Computed values

Bi6MoO9Cl6 (Pc)
functional: r²SCAN+D4
formation energy: -1.6 eV/atom

KLiAgAsS4 (I-4, tetragonal)
functional: r²SCAN+rVV10
formation energy: -0.7 eV/atom

Be2Si3CN4 (Cmc21, orthorhombic)
functional: HSE
formation energy: -1.1 eV/atom

InAl2F9 (P321)
functional: r²SCAN
formation energy: -3.5 eV/atom

KBaScPoO6 (F-43m, cubic)
functional: r²SCAN
formation energy: -2.3 eV/atom

lithium magnesium tungsten nitride Li2Mg3W5N10 (Cmcm, orthorhombic)
functional: r²SCAN
formation energy: -1.0 eV/atom

ordered Mg0.25Cd0.75Te (I-42m, tetragonal)
functional: HSEsol
formation energy: -0.7 eV/atom

Ir2TeS3 (Pnma)
functional: r²SCAN+rVV10
formation energy: -0.4 eV/atom

intermetallic BaTa16Ru9 (P4/nmm, tetragonal)
functional: r²SCAN
formation energy: -0.3 eV/atom

intermetallic Pd19Tl5 (P4/mmm, tetragonal)
functional: r²SCAN
formation energy: -0.2 eV/atom

NH4IO4 (I41/a, tetragonal)
functional: HSE06+D3
formation energy: -0.4 eV/atom
measured: formation enthalpy = -339 kJ/mol

hafnium vanadium carbide Hf3VC4 (C2/m, monoclinic)
functional: r²SCAN
formation energy: -0.9 eV/atom

ordered ZrCoGa1.5Al3.5 (Cmm2, orthorhombic)
functional: r²SCAN
formation energy: -0.5 eV/atom

TiO3H4F2 (P-1)
functional: r²SCAN+rVV10
formation energy: -2.0 eV/atom

intermetallic Ta3Co4Zn (Im-3m, cubic)
functional: r²SCAN
formation energy: -0.1 eV/atom

Zr3Si2S (Pmmn, orthorhombic)
functional: r²SCAN
formation energy: -1.2 eV/atom